We ran DFT (PBE) on SrPtGe [Pnma] and found that its volume is 22.1 Å³ per atom.